Computed values

Hg3S2Te in P3m1 by Stillinger-Weber (force field) → G<sub>VRH</sub> 17.57 GPa, aggregate Young's modulus Y (VRH) 47.69 GPa, elastic stiffness constant C<sub>11</sub> 77.14 GPa, elastic stiffness constant C<sub>12</sub> 43.33 GPa, elastic stiffness constant C<sub>13</sub> 43.01 GPa, elastic stiffness constant C<sub>33</sub> 90.28 GPa
monoclinic SnLi<sub>2</sub>O<sub>3</sub> in C2/c, monoclinic by PBE → E<sub>f</sub> -1.9 eV/atom
tetragonal ZrHfO<sub>4</sub> in P-4m2, tetragonal, at 8 GPa by PBEsol (remark: without LO-TO splitting) → maximum zone-center phonon frequency (no LO-TO splitting) 688 cm⁻¹
monoclinic AlGa<sub>6</sub>P<sub>2</sub>As<sub>5</sub> in Cm, monoclinic by GFN1-xTB (tight binding) → V/N 23 A^3/atom